At the r2SCAN level, Co2P [Fm-3m] (+2.25% biaxial strain in the (001) plane) shows a density of electronic states g(E) within roughly 0.2 eV on either side of the Fermi level of 0.483 states/eV per atom, a Fermi velocity averaged over the Fermi surface of 5.284 10⁵ m/s, an energy difference ΔE with respect to the unstrained lattice of 17.23 meV atom⁻¹ and an average in-plane normal stress (+ tensile, − compressive) of 10.87 GPa.